Calculated properties

| crystal | symmetry | case | theory | remark | calculated band gap [eV] | expt. |
|---|---|---|---|---|---|---|
| orthorhombic LaRhSn₂ | Cmcm | (001) surface, slab thickness = 9.2 Å | HSE12 | - | 0.00 | - |
| CsBr3 | Pnma | (010) surface, 13.1 Å film | r2SCAN meta-GGA | - | 2.46 | - |
| hexagonal Sr₂Cu₃Al₆ | P6̄2m | (101̄0) surface, slab thickness = 13.4 Å | HSEsol+SOC | - | 0.00 | - |
| orthorhombic NbV₂C | Cmcm | (010) surface, slab thickness = 13.2 Å | r2SCAN meta-GGA | - | 0.00 | - |
| tetragonal TaTi₃Mo₂Pt₂ | I4mm | - | HSEsol | - | 0.00 | - |
| PtPdCu₂ | - | (110)-cut slab, ~8 Å thick, outermost Cu replaced by Ag | DFT-LDA | - | 0.00 | - |
| monoclinic AgZnInSe₃ | Cm | (010) surface, slab thickness = 4.1 Å | HSE06 hybrid DFT | - | 2.47 | - |
| alpha-PbO2-type GeO₂ | - | - | DFT (PBEsol) | - | 1.90 | GeO2 (rutile, P42/mnm): band gap = 4.6 eV |
| monoclinic Sn₃GeSi₂ | Cm | (010) surface, H-terminated 6.4 Å slab | DFT (PBEsol) | - | 1.22 | - |
| trigonal RaPbTeO₆ | P312 | - | HSE06 hybrid DFT | - | 3.32 | - |
| trigonal PtPdTe₃S | P3m1 | - | HISS+SOC | - | 0.00 | - |
| tetragonal FeRhSe₂ | P4̄m2 | - | HSE06+D3(BJ) | - | 0.00 | - |
| orthorhombic RuIr | Pmma | - | HISS | - | 0.00 | - |
| monoclinic NbMoAs₃ | Cm | - | DFT (PBEsol) | - | 0.00 | - |
| rhombohedral Na₅HCl₄ | R3̄m | (112̄0) surface, slab thickness = 7.8 Å | HSE06 hybrid DFT | - | 4.19 | - |
| orthorhombic RbSnCl₃ | Amm2 | (010) surface, slab thickness = 11.4 Å | HISS | doubtful: the cells may differ in a second way, such as a distortion that only some of them made, so their differences needn't come from the stated change | 3.43 | - |